Computed values

[DFT (LDA)] Ge2S3Sc2Se2 (space group P3m1) (remark: doubtful: it includes the strain energy of another functional's geometry): alloy formation enthalpy from the P-3m1 parent compounds Sc2Ge2Se5 and Sc2Ge2S5 = 11.28 meV atom⁻¹
[LDA (VWN)] Ge2S4Sc2Se (space group P3m1) (remark: doubtful: it includes the strain energy of another functional's geometry): alloy formation enthalpy from the P-3m1 parent compounds Sc2Ge2Se5 and Sc2Ge2S5 = 14.01 meV atom⁻¹